DFT results

SnTi3S8 (space group P-4) by GFN1-xTB (tight binding) (remark: doubtful: it relaxed to a cell whose proportions differ from the given one's by over 8%) -> C13 15.84 GPa, C33 37.19 GPa, C44 4.34 GPa, νH 0.355, polycrystalline longitudinal sound velocity 2.873 km/s, shear sound speed (polycrystalline) 1.362 km/s
ordered Mg0.2Cd0.4Zn0.4S (space group No. 160) by DFT (PBE) -> C13 38.26 GPa, C33 108.5 GPa, C44 18.64 GPa, νH 0.333, polycrystalline longitudinal sound velocity 4.742 km/s, shear sound speed (polycrystalline) 2.375 km/s
Al2AgCo (space group No. 123) by DFT (PBEsol) -> C13 115.4 GPa, C33 152.8 GPa, C44 78.15 GPa, max. atomic spin moment ms 0.502 μ_B
Se (space group P3121) by r2SCAN+rVV10 (remark: doubtful: it relaxed to a cell whose proportions differ from the given one's by over 8%) -> C13 21.75 GPa, C33 90.50 GPa, C44 23.16 GPa, νH 0.269, polycrystalline longitudinal sound velocity 2.731 km/s, shear sound speed (polycrystalline) 1.536 km/s; vs observed: C13 = 26.2 GPa (hexagonal, single crystal, 300 K), C33 = 74.1 GPa (hexagonal, single crystal, 300 K), C44 = 14.9 GPa (hexagonal, single crystal, 300 K), Poisson's ratio = 0.27, longitudinal speed of sound = 3350 m/s (293 K); Se (amorphous): transverse speed of sound = 0.96 km/s (290 K)
HgMg2SeTe2 (space group No. 119) by DFT (PBEsol) -> C13 35.81 GPa, C33 44.80 GPa, C44 19.07 GPa, νH 0.354, polycrystalline longitudinal sound velocity 3.369 km/s, shear sound speed (polycrystalline) 1.601 km/s
AuAl (space group R-3m) by DFT-LDA -> C13 131.7 GPa, C33 265.9 GPa, C44 61.21 GPa, νH 0.400
ScYN2 (space group No. 123) by r2SCAN meta-GGA -> C13 94.99 GPa, C33 372.2 GPa, C44 148.1 GPa, νH 0.195, polycrystalline longitudinal sound velocity 8.590 km/s, shear sound speed (polycrystalline) 5.288 km/s
Al3PAs2 (space group No. 156), on the lattice of Ga3PAs2 by DFT (PBE) -> C13 34.55 GPa, C33 142.8 GPa, C44 37.25 GPa, νH 0.251, polycrystalline longitudinal sound velocity 6.305 km/s, shear sound speed (polycrystalline) 3.635 km/s
TiMoN (space group P3m1) by DFT (PBEsol) -> C13 158.9 GPa, C33 443.1 GPa, C44 103.7 GPa, intraband plasma frequency ωp (isotropic average) 4.896 eV, ωp (basal plane) 4.781 eV, c-axis Drude plasma frequency 5.119 eV
HfSiC2 (space group No. 186) by DFT (PBEsol) -> C13 127.4 GPa, C33 267.7 GPa, C44 29.56 GPa
Sc2YN3 (space group No. 164) by r2SCAN meta-GGA -> C13 90.72 GPa, C33 407.6 GPa, C44 145.3 GPa, νH 0.198, polycrystalline longitudinal sound velocity 8.930 km/s, shear sound speed (polycrystalline) 5.482 km/s
ordered In0.5Al0.5BN2 (space group No. 156) by DFT (PBEsol) -> C13 110.1 GPa, C33 610.6 GPa, C44 83.56 GPa